DFT results

According to HISS, Ba₂Ga₇Sn (No. 115) (remark: doubtful) has a density of states within about 0.4 eV of the Fermi energy of 0.241 states/eV per atom.

According to r2SCAN+rVV10, Ni8Sn2Sb (Immm) has a density of states within about 0.4 eV of the Fermi energy of 0.749 states/eV per atom.

At the DFT (PBEsol) level, phosphorus at the oxygen position (site 2 of 2) in trirutile-type MgBi₂O₆ (1 out of 24) shows a theoretical energy of the lowest unoccupied state relative to the highest occupied state of 0.000 eV.

At the DFT (r2SCAN) level, La₃ZnN(112̄0) surface (No. 167) (10.6-Å-thick slab) shows a theoretical E_g of 0.00 eV.

According to hybrid DFT (HSE06), a neutral Co vacancy in LaCoC (P42/mmc) (24-atom cell) has a density of states within about 0.4 eV of the Fermi energy of 0.321 states/eV per atom.

At the r2SCAN+rVV10 level, KTaN₂(110) surface (No. 122) (8.2-Å-thick slab) shows an E_surf of 1.96 J m-2.

At the SevenNet-l3i5 (machine-learned potential) level, a neutral native cobalt interstitial in Zr₆CoAs₂ (No. 157) (supercell size: 27 atoms, reference: pure elements) (remark: doubtful) shows a defect formation enthalpy ΔH_f of 1.05 eV.

At the hybrid DFT (HSE06) level, the (100) surface of BaIr2As2 (I4/mmm) (6.1 Å film) shows a theoretical E_g of 0.00 eV.

According to DFT (PBEsol), Sr2CoO2Cl2 (I4/mmm) has a density of states within about 0.4 eV of the Fermi energy of 0.427 states/eV per atom, a spin polarisation near the Fermi level of -80.08 % and a highest spin moment of any atom of 2.010 μ_B.

According to DFT (r2SCAN), antimony at the bismuth position in Zr₂BiAs (No. 194) (1 out of 8) has a density of states within about 0.4 eV of the Fermi energy of 0.327 states/eV per atom.

At the r2SCAN+SOC level, beryllium at the tin position in RuSn₂ (No. 140) (1 out of 16) shows a density of states within about 0.4 eV of the Fermi energy of 0.598 states/eV per atom.

At the SevenNet-l3i5 (machine-learned potential) level, Zr4VCN4 (I4mm) shows a V/N of 11.9 Å³/atom.

According to hybrid DFT (HSE06), Y₄PdNi(001) surface (No. 15) (10.2-Å-thick slab) has a density of states within about 0.2 eV of the Fermi energy of 0.802 states/eV per atom.

According to DFT (r2SCAN), gold at the nickel position (site 1 of 3) in Ni₃Cu (No. 25) (1 out of 24) has an energy of substitution of 0.36 eV.

According to r2SCAN+rVV10, aluminum at the tin position in PdAu₆Sn (No. 187) (1 out of 6) has an energy of substitution of -0.75 eV.

According to optB88-vdW, YLuCl2Br4 (C2) has an enthalpy of formation of -2.53 eV/atom.